Calculated properties

With BSE on r2SCAN, we obtain for MgSi(BO3)2 [R-3] a X-ray linear dichroism (XLD) at the boron K edge of 29.60 Mb.